Computed values

Formula	Space group	experimental value	Method	Remark	Theoretical energy gap [eV]
Cu8In4Al4PTe15	P1	-	HSEsol	-	0.00
Sc₈FeCu₂	#12	-	DFT (r2SCAN)	-	0.00
PbRu15C64O64	C2/m	-	r2SCAN+rVV10	-	0.71
Cs₂SiF₆	#225	-	hybrid DFT (HSE06)	-	9.56
In₂Ge₂O₇	#14	In2Ge2O7 (C2/m): band gap = 4.43 eV	DD-r2SCANH with spin-orbit coupling	-	5.11
MnRuP	#189	-	DFT (r2SCAN)	-	0.00
K₂GeTe₅	#140	-	hybrid DFT (HSE06)	-	0.63
Cs3PrO3	C2/m	-	r2SCAN0	4f levels left out	4.14
SiF₄	#217	-	HSE06+D3	-	10.31
Ca₇Mg₄NiO₁₂	#156	-	PBE0	-	5.72
Cd₃(AsO₄)₂	#14	-	r2SCAN+rVV10	-	2.34
ZnHfN₂	#33	-	hybrid DFT (HSE06)	-	3.70
AgCuCdSiTe₄	#82	-	hybrid DFT (HSE06)	-	1.47
HfSnO₄	#13	-	r2SCANh	-	5.13
InSbSe	Pm	-	G0W0 with spin-orbit coupling	-	1.57
ZrHg	#123	-	DFT (r2SCAN)	-	0.00
AcAs	Fm-3m	-	r2SCAN+rVV10	-	0.29
BeB2C2	Pmmn	-	hybrid DFT (HSE06)	-	1.08
CaCdW₂O₈	#82	-	hybrid DFT (HSE06)	-	4.72
CaFe2O4-type MgAl₂O₄	-	-	hybrid DFT (HSE06)	-	7.14
La15InSi24O72	P1	-	DFT (r2SCAN)	-	4.70
BiWSbO₆	#5	-	HSEsol	-	2.80
Ba₂HfO₄	#139	-	hybrid DFT (HSE06)	-	4.85
Zr8Si7O28(AsO4)	I-4	-	PBE0	-	1.88